First-principles data

DyZnGa (space group P63/mmc) by DFT (PBEsol) -> PBEsol bandgap without the f bands for the valence state in the Hubbard-I approximation 0.0 eV